compound & system & method & remark & new carbon–hydrogen bond length in the product [Å] \\
\hline
hydroxylated α-cristobalite SiO$_{2}$(101) with 4.9 single silanols per nm² & etch step (*CH2)2(*O)SiF + H(g) → (*CH2)(*O)SiF• + *CH3 (H• breaking the Si-C back bond, from the C side; CH2 in place of two of the site's O neighbours), cell area 1.63 nm² & r2SCAN+rVV10 & the product probably lies well above its usual form & 1.10 \\